Computed values

Within DFT-PBEsol, CMgSeZr (space group P3m1) (remark: doubtful) is found to have a hole effective mass (harmonic mean over directions) of 2.925 m_0. Bi4Te2Se (space group R-3m) was studied in DFT-PBEsol, where its formation energy equals -0.21 eV per atom. Within GFN1-xTB (tight binding), CuPt-ordered InGaP2 (space group R3m) (+1.5% uniaxial strain along [0001], other dimensions held) is found to have a lowest zone-centre optic mode frequency (negative when imaginary) of 56.73 cm-1. CsP₂S₆Tl (space group Imm2) (under biaxial strain of +2.4% in the (100) plane, other dimensions fixed) was studied in DFT-PBEsol, where its theoretical minimum direct band gap equals 1.706 eV. GeHfSiV (space group Pmm2) was studied in DFT-PBE, where its atomic volume equals 16.4 Å³/atom. CHfNZr (space group R3m) was studied in PET-OMAD-S (machine-learned potential), where its atomic volume equals 12.0 Å³/atom. C₄CrTi₂V (space group C2/m) ((100) in-plane biaxial strain of -1.6%) was studied in MACE-MPA-0 (machine-learned potential), where its energy difference ΔE with respect to the unstrained lattice equals 8.468 meV per atom and its average in-plane stress (σxx + σyy)/2 (tensile > 0) equals -9.442 GPa. Al₂NP (space group Amm2) was studied in HSEsol, where its theoretical band gap Eg equals 0.32 eV. BrCl₂Lu₂P (space group P2/m) was studied in PBE+D3(BJ), where its lowest zone-centre optic mode frequency (negative when imaginary) equals -52.88 cm-1. Within PW91, CO₂ (carbon dioxide) (space group C2) ((001) in-plane biaxial strain of -4.5%) is found to have a theoretical band gap Eg of 7.85 eV. ordered Mg₀.₇₅Zn₀.₂₅O (space group Pmm2) ((010) in-plane biaxial strain of -0.75%) was studied in DFT-PBEsol (remark: without LO-TO splitting), where its ω_max(Γ) equals 560 cm-1. Experiment gives GaSe (phase not stated) a hole mass of 0.5 m_e (density-of-states, approximate value, p-type, Hall constant). Within r²SCAN+D3(BJ), 3R-gallium selenide ((0001) in-plane biaxial strain of +2%) is found to have a hole effective mass (harmonic mean over directions) of 0.258 m_0, an energy difference ΔE with respect to the unstrained lattice of 7.022 meV per atom and an average in-plane stress (σxx + σyy)/2 (tensile > 0) of 2.282 GPa.